Simulation summary

We ran rev-vdW-DF2 on an ordered monolayer of the amine C18H39N (R-NH2 → RNH2*, R = octadecyl) on adsorbate-free Mo(110) surface (4.77 molecules per nm², 1 per cell) (remark: this kind of calculation missed its lab check; such tilts were far too large) and found that its tail tilt angle θ from the surface normal is 32 degrees.
When the TiI4/Al(CH3)3/H2 thermal ALD process for TiAl on Al-terminated γ-TiAl(110) (doses: 10 Pa for 2 s then 100 Pa for 10 s then 100 Pa for 10 s, with 5 s purges) is calculated with a mean-field microkinetic model on r²SCAN+rVV10//rev-vdW-DF2 (worse than guessing on published processes) (remark: this model missed its lab check; saturation is unsure, as dense layers rebuild the surface; the slab's lower magnetic state isn't used; no growth of TiAl, with solid TiC favoured; that may be false, as this functional puts deposition too far uphill; not yet steady), the net Al GPC at 100 °C is -0.019 atoms/nm² and the net Ti GPC at 100 °C is 0.0096 atoms/nm².
When β-Ga2O3 (C2/m) with Ta on 4.17% of the Ga sites (1.6×10²¹ cm⁻³) (periodic array of neutral dopants, site beside 6 O, at the undoped r2SCAN lattice, no spin-orbit coupling) is calculated with LAK on r²SCAN geometries (remark: not checked against measurements), the mean energy of the minority-spin Ta d level in the conduction band (above the valence band edge) is 5.56 eV, the bottom of the minority-spin Ta d level in the conduction band (above the valence band edge) is 5.25 eV, the top of the minority-spin Ta d level in the conduction band (above the valence band edge) is 5.91 eV, the filling fraction of the minority-spin Ta d level resonant with the conduction band is 0.0 % and the share on Ta of the minority-spin Ta d level in the conduction band is 64 %.
We ran transition-state theory on rev-vdW-DF2//r²SCAN+rVV10 on the reaction O-H* + SiMe(OMe)3 → O-SiMe(OMe)2* + MeOH (first ligand exchange) on amorphous SiO2 with 4.1 OH per nm² (1.45 nm² cell) (remark: r2SCAN+rVV10 missed its lab check on barriers; one patch of a glass that a learned potential made) and found that its log10 of the rate constant (s⁻¹) for reaction from the adsorbed state at 100 °C is -3.3, its log10 of the rate constant (s⁻¹) for reaction from the adsorbed state at 200 °C is -0.1, its log10 of the rate constant (s⁻¹) for reaction from the adsorbed state at 300 °C is 2.0 and its log10 of the rate constant (s⁻¹) for reaction from the adsorbed state at 400 °C is 3.5.
We ran PBE0-D3(BJ) on the gas-phase reaction Al(tfac)3 → Al(tfac)2 + tfac (tfac: trifluoroacetylacetonato) and found that its min. d(Al-O) to the dissociating ligand, reactant structure is 1.884 Å, its largest Al-O separation between the centre and the leaving ligand in the reactant is 1.887 Å, its total Wiberg-Mayer bond order to the dissociating ligand is 0.84, its Σq_Bader over the atoms of the leaving ligand, reactant state is -0.86 e and its D$_{e}$ to unrelaxed fragments is 632 kJ mol⁻¹.
We ran r²SCAN+rVV10 on polar orthorhombic (Pca21) ZrO$_{2}$ with Sr on 3.12% of the cation sites and compensating vacancies on 1.56% of the O sites ((001) film at +3% biaxial strain, one quasi-random Zr31SrO63 cell) and found that its mean atomic charge of Sr from Bader analysis is 1.60 e, its mean atomic charge of Zr from Bader analysis is 2.69 e and its mean atomic charge of O from Bader analysis is -1.35 e.
We ran r²SCAN+rVV10 on rev-vdW-DF2 geometries on an ordered monolayer of the phosphonic acid C12H27O3P (R-PO(OH)2 → RPO3H* + ½ H2, R = dodecyl) on adsorbate-free Cu(111) surface (4.55 molecules per nm², 1 per cell) (remark: this kind of calculation missed its lab check; such changes were mostly too negative) and found that its change in work function after coating (Δφ) is -1.09 eV.
We ran LAK on r²SCAN geometries on an O atom (bonded to 2 In and 2 Ga at 1.87 to 2.34 Å) in low-density a-InGaZnO$_{4}$ (ρ = 5.53 g/cm³) (defect-free, quenched sample 2) (remark: such values missed their lab check; a learned potential made the glass) and found that its C_Q(¹⁷O) is 2.69 MHz.
When the CH$_{3}$C(CH)NCHCH adsorbate on a Ni/Si-terminated NiSi(010) slab (bulk axes b < a < c) is calculated with r²SCAN+rVV10//rev-vdW-DF2 (remark: the same calculation in rev-vdW-DF2 missed its lab check), the ΔE$_{f}$ (vs. CH$_{4}$(g), NH$_{3}$(g), H$_{2}$(g)) is 4.76 eV.
When Pd$_{3}$S [Cmcm] (r2SCAN structure, axes b < c < a) is calculated with DFT-r2SCAN, the specific Sharvin conductance, (001) plane is 0.226 ×10¹⁵ S/m², the specific Sharvin conductance, (100) plane is 0.328 ×10¹⁵ S/m², the specific Sharvin conductance, (010) plane is 0.191 ×10¹⁵ S/m², the specific Sharvin conductance, (110) plane is 0.264 ×10¹⁵ S/m², the specific Sharvin conductance, (101) plane is 0.272 ×10¹⁵ S/m² and the specific Sharvin conductance, (011) plane is 0.201 ×10¹⁵ S/m².
We ran PBE0-D3(BJ)/SMD//B3LYP-D4 on the aqueous cleavage of the Si-O bond of Si(OH)2F-OSi(OH)3 (a cluster model of SiO2) by water (helped by acetic acid) (3 further explicit waters, etchant at 1 mol/L, associative path) (remark: this method missed its lab check) and found that its Gibbs energy change ΔG for forming the prereaction complex from the separated reactants at 25 °C is -8.2 kJ mol⁻¹, its activation free energy from the separated reactants to the first transition state (Si–O bond formation) at 25 °C is 33.2 kJ mol⁻¹, its relative Gibbs energy of intermediate 1 (adduct, 25 °C, separated reactants = 0) is 27.7 kJ mol⁻¹, its ΔG(TS2, 2 H transfers) vs. separated reactants at 25 °C is 50.8 kJ mol⁻¹, its Gibbs free energy change from the separated reactants to the second intermediate, an adduct, at 25 °C is 43.5 kJ mol⁻¹ and its ΔG‡ for Si-O bond cleavage via TS3 measured from the separated reactants at 25 °C is 50.5 kJ mol⁻¹.
We ran r²SCAN ΔSCF on an In atom (with a share of the trapped electrons; neighbours O at 2.10, 2.25 and 2.25 Å; nearest metal Zn at 2.67 Å; 2.65 Å from the defect) at interstitial H (charge -1; as a hydroxyl; nearest metals Zn at 2.5 Å, In at 2.5 Å, In at 2.5 Å, In at 2.7 Å and Zn at 2.9 Å) in amorphous oxide with a metal composition of In:Ga:Zn = 4:2:3 (remark: not checked against measurements; a learned potential made the glass; it may ionize in a larger cell; metals trap two of the electrons, and in HSE06 such forms are almost never as stable as charge +1; without the cell's charged background, about 0.2 eV higher per unit of positive charge) and found that its In 3d core-level binding energy shift relative to the In average in the defect-free film is -0.49 eV.
We ran ωB97M-V//ωB97X-D3(BJ) on the gas-phase dissociation GaF3(SMe2)⁻ (in loosely held pieces) → GaF2(SMe2)⁻ (as loosely held pieces) + F (remark: not checked against measurements) and found that its dissociation energy at 0 K is 4.14 eV.
When RuO4 adsorbed on a full inhibitor layer of butanal (bound by butanal → C4H8O*; 0.9 per nm²) on amorphous Si$_{3}$N$_{4}$ surface with 4.3 NH$_{2}$ nm⁻² and 4.3 NH nm⁻² (1.16 nm² cell) is calculated with r²SCAN+rVV10 (remark: one patch of a glass that a learned potential made; the slab has a lower form), the d(O_ads–H_surf), shortest is 2.15 Å, the height of the precursor Ru atom above the topmost heavy atom of the undisturbed layer is -3.3 Å and the net Bader charge on the adsorbed molecule is -0.27 e.
When *Al(CH$_{3}$) → *Al + *CH$_{3}$ on CoAl(110), Al/Co-terminated is calculated with optB88-vdW//rev-vdW-DF2 (remark: this method puts whole depositions too far uphill), the reaction energy relative to isolated adsorbed species, without coadsorbate interactions is 0.64 eV.
When the reaction SiH4(g) + H* → SiH3* + H2(g) (exchange with a surface group; the molecule's Si atom gives one of its own H atoms to the leaving group, and takes the surface's) at a surface Si atom on H-covered 4H-SiC(0001) (0.98 nm² cell) is calculated with rev-vdW-DF2//r²SCAN+rVV10 (remark: not checked against measurements), the adsorption energy before reaction (negative if bound) is -0.14 eV, the energy of reaction between isolated reactants and isolated products is 1.69 eV, the pre-desorption reaction energy, from separated reactants to adsorbed products is 1.64 eV and the product desorption energy is 0.04 eV.